Calculations on CoB (cobalt monoboride) [Pnma] (biaxial ε∥ = +0.8%, (001) plane) with DFT-r2SCAN yield a longest center-to-vertex distance in the B coordination polyhedron of 2.143 angstrom and an out-of-plane strain normal to (001) of -0.652 %.

Calculations on 27R-SiC [R3m] (+1.6% biaxial strain in the (0001) plane) with DFT-r2SCAN yield a frequency of the lowest Γ-point optical mode (negative values denote imaginary frequencies) of 103.2 1/cm, an average high-frequency dielectric constant of 6.691, a direction-averaged n(0) of 2.587 and a signed birefringence (nε − nω) of 0.018. In experiments on unstrained SiC (moissanite, P63mc), the size of the birefringence is 0.043 (synthetic). In experiments on unstrained SiC (phase not stated), the electronic permittivity is 6.7 (table mostly at 300 K). In experiments on unstrained SiC (wurtzite, P63mc), the refractive index is 2.654.

Calculations on InGaAl3P5 [R3m] with DFT-HSE06 yield a calculated minimum direct energy gap of 2.203 eV.

With DFT-HSE06, we obtain for HfIrCoAl [F-43m] a density of states N(E) averaged over approximately EF ± 0.2 eV of 0.196 states/eV per atom, an electron spin polarization in an energy window around EF of 99.99 %, an arithmetic mean of the Voigt and Reuss shear moduli of 96.50 GPa, a Hill-averaged Young's modulus of 247.3 GPa, a c11 of 282.9 GPa and a c12 of 141.5 GPa.

Calculations on ZrNbSb [I4/mmm] (biaxial ε∥ = +2%, (100) plane) with DFT-r2SCAN yield a density of states N(E) averaged over approximately EF ± 0.2 eV of 0.561 states/eV per atom, an energy difference ΔE with respect to the unstrained lattice of 6.846 meV atom⁻¹ and a direction-averaged in-plane stress σip (positive for tension) of 2.480 GPa.

Calculations on Lu3Y2GaN6 [P-6m2] (on the lattice of Sc3Y2GaN6) with DFT-HSE06 yield a calculated Eg of 1.98 eV.

Calculations on Ti2TaAl3 [Pmmm] with DFT-r2SCAN yield a mean atomic volume of 16.2 A^3/atom.

Calculations on In7P5Sb2 [R3m] with PET-OMat-S (machine-learned potential) yield a mean atomic volume of 29.1 A^3/atom.